Calculated properties

| Formula | Space group | Case | Functional | Remark | Result |
|---|---|---|---|---|---|
| hexagonal Zr5Pb3Sn | P63/mcm, no. 193 | In_Sn center, 1/4 substitution | PET-OMat-S (machine-learned potential) | - | substitution energy 0.48 eV |
| TiTaPtAl3 | Amm2 | Ir substituting for Pt, 1 in 6 | DFT (r2SCAN) | - | lattice constant a 3.901 Å; lattice constant b 3.864 Å; lattice constant c 12.38 Å; mean distance from the doped site to its 12 nearest neighbours 2.777 Å; change in volume per atom -0.203 % |
| rhombohedral Ti5Al2C3 | R-3m, no. 166 | Sn_Ti center (site 3 of 3), 1/20 substitution | DFT (r2SCAN) | - | density of states within about 0.4 eV of the Fermi level 0.330 states/eV per atom |
| orthorhombic SnSi2Ge3 | Cmc21, no. 36 | - | DFT (PBEsol) | - | energy of formation 0.07 eV per atom |
| Na4BeAlSi4O12Cl | I-4 | neutral Si interstitial, 46-atom cell | DFT (r2SCAN) | - | largest shift of a host atom 1.633 Å |
| orthorhombic Sc3Ag2RhGe3 | Amm2, no. 38 | - | DFT (PBEsol) | - | volume 17.3 Å³ per atom |
| monoclinic Nb2Sn4S6Se5Cl | Cm, no. 8 | dopants on nearby sites | MS-B86bl | doubtful: the average over energy may be far from the value at the Fermi level itself, and can even change the other way | density of states within about 0.4 eV of the Fermi level 0.167 states/eV per atom |
| (010) monoclinic ScZr2Au6 surface | C2/m, no. 12 | film thickness 23.0 Å | r2SCAN+SOC | doubtful: it includes the strain energy of another functional's geometry | surface energy 1.04 J/m² |
| (110) orthorhombic Hf3ZnO surface | Cmcm, no. 63 | film thickness 9.6 Å | DFT (PBEsol) | - | work function 3.75 eV |
| hexagonal Ca2Cu2AsSb | P-6m2, no. 187 | neutral H_i center, 24-site supercell | DFT (r2SCAN) | doubtful: the average over energy may be far from the value at the Fermi level itself, and can even change the other way | density of states within about 0.4 eV of the Fermi level 0.138 states/eV per atom |
| Cd4ZnS4Se | Imm2 | (010) surface, 8.1 Å film | DFT-LDA | - | ionization potential 5.92 eV |
| (10-10) trigonal Rb2AgCoCl6 surface | P-3m1, no. 164 | film thickness 11.8 Å | hybrid DFT (HSE06) | - | mean distance to the nearest neighbour 2.521 Å; distance between the film's outermost nuclei 9.823 Å; shortest distance between two atoms 2.266 Å |